Within r²SCAN, an interstitial He atom in MgTi8O6 [P2/m] is found to have a He–host binding energy for a single guest atom of -0.69 eV, an effective volume of one added helium atom of 3.3 Å³ and a change in total cell magnetisation on addition of one helium atom of 0.00 μB.

An interstitial He atom in Ga2W6N9 [P-62m] was studied in r²SCAN, where its He–host binding energy for a single guest atom equals -0.08 eV, its effective volume of one added helium atom equals 0.4 Å³ and its change in total cell magnetisation on addition of one helium atom equals 0.00 μB.

An interstitial He atom in Hf2Ti2N3 [C2/m] was studied in r²SCAN (remark: in a cell of 14 atoms), where its He–host binding energy for a single guest atom equals -3.19 eV and its effective volume of one added helium atom equals 5.4 Å³.

Within r²SCAN, an interstitial He atom in Hf2Ti6N8Te [I4/mmm] (remark: in a cell of 68 atoms) is found to have a He–host binding energy for a single guest atom of -1.75 eV and an effective volume of one added helium atom of 7.7 Å³.